DFT results

Formula	Space group	System	Functional	Result
InMoO4	P-3m1, trigonal	-	PET-OMat-S (machine-learned potential)	B_0 32 GPa
WPO5	C2/c, monoclinic	-	HSE06	formation energy -2.09 eV/atom
Tl4HClBr2	P2/m, monoclinic	-	PBEsol	formation energy -0.54 eV/atom
Fe3Ge	Pm-3m	+2% uniaxial strain along [001]	PBEsol	calculated bandgap energy 0.00 eV
NiSr2O2Cl2	I4/mmm, tetragonal	antiferromagnetic order between adjacent (101) planes	PBEsol	mass per unit volume 4.702 g/cm^3; nearest-neighbor distance averaged over all atoms 2.399 Å
ZrCoMnSi2	I-4m2, tetragonal	-	optB86b-vdW+SOC	calculated bandgap energy 0.00 eV
Rn	Fm-3m, cubic	relaxed from R-3m	LDA	Hill shear modulus 3.27 GPa; VRH Young's modulus 8.43 GPa; C11 9.31 GPa; C12 5.36 GPa; C44 4.59 GPa
KCO2H	Cmcm, orthorhombic	-	mBJ	strong-absorption onset (α = 10 μm⁻¹) 7.357 eV; reflectivity at 589 nm 2.908 %; index of refraction at 589 nm 1.411; imaginary part of the refractive index at 589 nm 0.000; index of refraction at 193 nm 1.570; imaginary part of the refractive index at 193 nm 0.000
Mo3Si4C7	R3m, rhombohedral	under 7.5 GPa pressure	r²SCAN	cell parameter a 3.070 Å; unit cell dimension c 56.72 Å; mass per unit volume 5.213 g/cm^3; nearest-neighbor distance averaged over all atoms 1.896 Å
In2BPAs2	Pm, monoclinic	-	r²SCAN	mean B-site bond distance (CN = 4) 2.163 Å
TaHfSeTe3	Pm, monoclinic	-	HSE06	DOS near E_F (about ±0.2 eV) 0.374 states/eV per atom
CdNa2GeSe2Te2	Fmm2, orthorhombic	-	PBE0	calculated direct gap E_g,dir 1.811 eV